{"formula": "amorphous InGaZnO4 (cooled at 3 K/ps)", "case": "O atom (bonded to 1 In, 1 Ga and 1 Zn; 3.69 Å from the defect) at interstitial H (charge -1; as a hydroxyl; nearest metals Ga at 2.5 Å, Zn at 2.5 Å, In at 2.6 Å, In at 2.6 Å and Zn at 3.3 Å)", "xc": "LAK on r2SCAN geometries", "remark": "such values missed their lab check; a learned potential made the glass; it may ionize in a larger cell; metals trap two of the electrons, and in HSE06 such forms are almost never as stable as charge +1", "nuclear quadrupole coupling constant C_Q of ¹⁷O [MHz]": 3.88}